DFT results

formula	theory	remark	desorption rate constant at 200 °C, log10(k/s⁻¹)	desorption rate constant at 300 °C, log10(k/s⁻¹)	desorption rate constant at 400 °C, log10(k/s⁻¹)
cyclo[CH2CH2CH2CH2CH2CH2CH2CH2] adsorbed on Ir(211)	detailed balance with unit sticking on optB88-vdW//rev-vdW-DF2	the same calculation in rev-vdW-DF2 missed its lab check on binding energies	5.2	7.2	8.6
atomic Cl adsorbed on Mo(110)	detailed balance with unit sticking on optB88-vdW//rev-vdW-DF2	the same calculation in rev-vdW-DF2 missed its lab check on binding energies	-31.5	-23.5	-17.9
adsorbed SiHF3 on the Si termination of C49-TiSi2(021) (indexed with a < c < b)	detailed balance with unit sticking on rev-vdW-DF2	this method missed its lab check on binding energies	13.4	13.6	13.7
H2O adsorbed on Al-terminated γ-TiAl(110)	detailed balance with unit sticking on rev-vdW-DF2	this method missed its lab check on binding energies	9.5	10.3	10.9